r²SCAN run on c-indium oxide, Al substitutional on In adjacent to a Mo substitutional on In finished: E(3+/2+) - E_VBM = 1.13 eV, E(2+/1+) - E_VBM = 1.80 eV
r²SCAN run on Ca2Ge0.5Si0.5O4 [Pnma], random solid solution finished: formation energy per atom = -3.06 eV atom⁻¹
HSE run on Mg2B2O5 (magnesium pyroborate) [P-1], Mg vacancy, Wyck. 2i, x/a = 0.27, y/b = 0.63, z/c = 0.9 finished: E(1−/2−) - E_VBM = 1.57 eV, E_CBM - E(1−/2−) = 5.61 eV
r²SCAN run on zinc-blende boron arsenide [F-43m], Au interstitial migration, singly negative finished: migration energy in the (1 1 -1) plane = 1.71 eV, three-dimensional diffusion barrier (upper limit) = 1.87 eV